First-principles data

r2SCAN run on Zn₀.₇Ga₀.₁₆Sn₀.₁₄Ox glass (remark: a learned potential made the glass) finished: total dielectric constant (electronic + ionic) = 13.467
r2SCAN run on Hf-Al-Sc-O-N glass (cation ratio Hf:Al:Sc = 71:22:7, N/(N+O) = 0.25) (remark: a learned potential made the glass) finished: total dielectric constant (electronic + ionic) = 19.245